Calculated properties

crystal  symmetry  case  method  remark  result
diffusion of the pair of substitutional Mg and a vacancy on Cu sites in bulk θ-CuAl2  -  -  PBEsol  not checked against measurements; the defect's lowest form includes an antisite, and might come apart; a path might leave an antisite behind  migration barrier Em 1.01 eV
Al8SbAs7  F-43m  H on As's site, an ordered alloy, on the 24g site with 4 Al neighbours at a mean 2.47 Å, in the growth that favours it most, with chemical potentials relative to the elements of -0.71 eV for H and -1.25 eV for As  r2SCAN with HSE06 band edges  not checked against measurements  formation energy at the VBM for charge state +2 1.55 eV; formation energy at the VBM for charge state +1 2.36 eV; formation energy at the VBM for charge state 0 2.82 eV; formation energy at the VBM for charge state -1 4.36 eV; formation energy at the VBM for charge state -2 6.07 eV; formation energy ΔEf with the Fermi level at the center of the bandgap 2.82 eV
cleavage of adsorbed Si2H6 to adsorbed SiH3SiH2 plus adsorbed H on Ni/Si-terminated NiSi(111) precovered to 1.9 dmap per nm²  -  1.54 nm² cell, dmap: 1-dimethylamino-2-propoxide  r2SCAN+rVV10//rev-vdW-DF2  the same calculation in rev-vdW-DF2 missed its lab check on clean surfaces' barriers; the layer has a lower arrangement that the search missed; the surface itself rearranges; the clean surface's cell may differ in width; the clean surface's value is doubtful  transition-state energy relative to that on the clean surface, both referenced to the gas phase 0.14 eV
gaseous ZrF4(NH3)  -  name: amminetetrafluorozirconium  binary-encounter-Bethe (BEB) theory on G0W0 levels//ωB97X-D3(BJ)  not checked against measurements  electron-impact ionization rate constant (Maxwellian EEDF, Te = 2 eV) 4.7e-17 m³/s; electron-impact ionization rate constant (Maxwellian EEDF, Te = 3 eV) 7.2e-16 m³/s; electron-impact ionization rate constant (Maxwellian EEDF, Te = 5 eV) 7.4e-15 m³/s; electron-impact ionization rate constant (Maxwellian EEDF, Te = 10 eV) 5.4e-14 m³/s